First-principles data

Q: What does DFT-PBEsol give for In3Al5As3Sb5 (R3m)?
A: The Voigt–Reuss–Hill shear modulus is 26.09 GPa, the Young's modulus (Voigt–Reuss–Hill average) is 67.29 GPa, the C11 is 90.89 GPa, the C12 is 37.33 GPa, the C13 is 30.18 GPa and the C33 is 103.2 GPa.

Task: estimate the MACE-MPA-0 (machine-learned potential) result for Zr2MnIr2NiAl2 (Fmm2).
Answer: Voigt–Reuss–Hill shear modulus 52.94 GPa, Young's modulus (Voigt–Reuss–Hill average) 142.8 GPa, Hill-averaged Poisson ratio 0.349, longitudinal sound velocity v_l (polycrystalline) 4.786 km s⁻¹, speed of sound (shear waves, polycrystal) 2.307 km s⁻¹ and Debye temperature derived from elastic moduli 310.8 K